- vapor-phase protonolysis CpRh(η⁴-C4H6) + CH3SH → Rh(CH2CHCHCH2)(CH3S) + CpH: PBE0-D3(BJ)//ωB97X-D3(BJ) (remark: the same calculation in ωB97M-V missed its lab check on transition metals' reaction enthalpies) reaction enthalpy at 298 K 121.0 kJ/mol
- bimolecular gas-phase abstraction step NH2 + Al(C2H5)3 → NH3 + Al(C2H4)(C2H5)2: PBE0-D3(BJ)//ωB97X-D3(BJ) reaction enthalpy at 298 K -90.8 kJ/mol
- the gas-phase insertion RuF5 + SiCl2 → Ru(SiCl2F)F4: r²SCAN-D4//ωB97X-D3(BJ) (remark: the same calculation in ωB97M-V missed its lab check on transition metals' reaction enthalpies; a species has a lower, rearranged form) reaction enthalpy at 298 K -410.5 kJ/mol
- gas-phase proton-transfer reaction Nb(NH2)2Cl3 + NH3 → Nb(NH2)3Cl2 + HCl: CCSD(T)//ωB97X-D3(BJ) (remark: the same calculation in ωB97M-V missed its lab check on transition metals' reaction enthalpies) reaction enthalpy at 298 K 55.8 kJ/mol
- gas-phase insertion reaction of SiHCl with Al(CH3)2Cl giving Al(SiHClCH3)(CH3)Cl: PBE0-D3(BJ)//ωB97X-D3(BJ) reaction enthalpy at 298 K -205.7 kJ/mol
- gas-phase ligand exchange Mo((CH3)3CN)2(N(CH3)2)2 + AlH(CH3)2 → MoH((CH3)3CN)2(N(CH3)2) + Al(N(CH3)2)(CH3)2: ωB97M-V//ωB97X-D3(BJ) (remark: not checked against measurements) reaction enthalpy at 298 K -47.9 kJ/mol, Gibbs energy of reaction at 100 °C and 1 bar -45.2 kJ/mol, Gibbs energy of reaction at 200 °C and 1 bar -45.4 kJ/mol, Gibbs energy of reaction at 300 °C and 1 bar -45.7 kJ/mol, Gibbs energy of reaction at 400 °C and 1 bar -46.1 kJ/mol
- gas-phase ligand exchange NiCl2 + Al(N(CH3)2)3 → Ni(N(CH3)2)Cl + Al(N(CH3)2)2Cl: r²SCAN-D4//ωB97X-D3(BJ) (remark: not checked against measurements) reaction enthalpy at 298 K -33.9 kJ/mol
- gas-phase abstraction Cu(hfac)(cod) + H → Cu(cyclo[CH2CH2CHCHCH2CHCHCH])(hfac) + H2, cod: 1,5-cyclooctadiene, hfac: hexafluoroacetylacetonate: ωB97M-V//ωB97X-D3(BJ) (remark: this method missed its lab check on transition metals' reaction enthalpies) reaction enthalpy at 298 K -69.5 kJ/mol, Gibbs energy of reaction at 100 °C and 1 bar -78.8 kJ/mol, Gibbs energy of reaction at 200 °C and 1 bar -81.4 kJ/mol, Gibbs energy of reaction at 300 °C and 1 bar -84.2 kJ/mol, Gibbs energy of reaction at 400 °C and 1 bar -87.0 kJ/mol
- the gas-phase protolysis RuCl2(CO)3 + HCOOH → Ru(HCOO)Cl(CO)3 + HCl: PBE0-D3(BJ)//ωB97X-D3(BJ) (remark: the same calculation in ωB97M-V missed its lab check on transition metals' reaction enthalpies) reaction enthalpy at 298 K -30.6 kJ/mol
- Ir(CH2CHCH2)(CO)3 + H2O → IrH(CH2CHCH2)(OH)(CO)3 (gas phase, oxidative addition): PW6B95-D3(BJ)//ωB97X-D3(BJ) (remark: the same calculation in ωB97M-V missed its lab check on transition metals' reaction enthalpies) reaction enthalpy at 298 K 76.8 kJ/mol
- gas-phase proton-transfer reaction MoF5 + HCOOH → Mo(HCOO)F4 + HF: ωB97M-V//ωB97X-D3(BJ) (remark: this method missed its lab check on transition metals' reaction enthalpies) reaction enthalpy at 298 K -20.8 kJ/mol, Gibbs energy of reaction at 100 °C and 1 bar -3.4 kJ/mol, Gibbs energy of reaction at 200 °C and 1 bar 0.5 kJ/mol, Gibbs energy of reaction at 300 °C and 1 bar 4.2 kJ/mol, Gibbs energy of reaction at 400 °C and 1 bar 7.7 kJ/mol
- vapor-phase conversion of GaHF2 and BH3 into GaH2F and BH2F by exchange of ligands: PW6B95-D3(BJ)//ωB97X-D3(BJ) (remark: not checked against measurements) reaction enthalpy at 298 K -65.3 kJ/mol
- homogeneous gas reaction Ta(CH3)3Cl2 + H → Ta(CH2)(CH3)2Cl2 + H2 (abstraction by H): ωB97M-V//ωB97X-D3(BJ) (remark: this method missed its lab check on transition metals' reaction enthalpies) reaction enthalpy at 298 K -24.3 kJ/mol, Gibbs energy of reaction at 100 °C and 1 bar -36.6 kJ/mol, Gibbs energy of reaction at 200 °C and 1 bar -40.2 kJ/mol, Gibbs energy of reaction at 300 °C and 1 bar -43.9 kJ/mol, Gibbs energy of reaction at 400 °C and 1 bar -47.6 kJ/mol
- gas-phase reaction Ru(chd)(CO)2 + HOSiH2OSiH2OH → RuH(OSiH2OSiH2OH)(chd)(CO)2, second reactant: a molecular model of a pair of neighbouring silanols; surface modeled: silica; chd: 1,3-cyclohexadiene: PW6B95-D3(BJ)//ωB97X-D3(BJ) (remark: not checked against measurements; the new group bends back onto the metal, which a surface may not allow) reaction enthalpy at 298 K -58.9 kJ/mol
- gas-phase proton-transfer reaction SiBr3F + HF → SiBr2F2 + HBr: CCSD(T)//ωB97X-D3(BJ) reaction enthalpy at 298 K -61.7 kJ/mol
- gas-phase proton-transfer reaction Ir(CH3O)2F4 + CH3OH → Ir(CH3O)3F3 + HF: PBE0-D3(BJ)//ωB97X-D3(BJ) (remark: the same calculation in ωB97M-V missed its lab check on transition metals' reaction enthalpies; strong spin-orbit coupling is left out) reaction enthalpy at 298 K -30.3 kJ/mol